Calculated properties

Within transition-state theory on r2SCAN+rVV10, bis(cyclopentadienyl)ruthenium adsorbed on amorphous HfO₂ bearing 6.7 fluorine atoms per square nanometer (1.19 nm² cell) (remark: not checked against measurements; one patch of a glass that a learned potential made; the slab has a lower form) is found to have an activation energy for molecular desorption from the Arrhenius equation at 250 °C of 1.00 eV, a lg(A/s⁻¹) for desorption of the undissociated molecule, T = 250 °C of 16.8, a log10(k_des/s⁻¹) for molecular desorption at 150 °C of 4.8, a log10(k_des/s⁻¹) for molecular desorption at 250 °C of 7.1, a log10(k_des/s⁻¹) for molecular desorption at 350 °C of 8.7 and a log10(k_des/s⁻¹) for molecular desorption at 450 °C of 9.7.